Simulation summary

The band of the symmetric C-H stretch of CH3 bonded to C (3 modes per cell) at the reacting site after the step O-HfCl3* + tBuOH → O-HfCl2(OtBu)* + HCl (earlier: HfCl4 binds at O-H and loses Cl as HCl) on α-cristobalite SiO2(101) with a single-silanol density of 4.9 nm⁻² (cell area 1.6 nm²) was studied in r2SCAN+rVV10 (remark: not checked against measurements; the product may have lower forms), where its infrared intensity (per cell, field normal to the surface) equals 4.1 km/mol.